Calculations on LiNbO3-type MgTiO3 (R3c) with r2SCAN yield a calculated band gap of 3.89 eV. As measured, MgTiO3 (geikielite, R-3) has a band gap of 3.7 eV.

With r2SCAN+D3(BJ), we obtain for C12H8AgN5O3 (C2) (P = 4.5 GPa) a calculated band gap of 1.61 eV.